Calculated properties

* trigonal Ti4Al2CN (#164), -1.5% biaxial strain parallel to (0001), zero out-of-plane strain: GGA-PBEsol average nearest-neighbor distance 2.246 angstrom, shortest bond length from C to its first coordination sphere 2.065 angstrom, maximum first-shell C–neighbour separation r_max 2.065 angstrom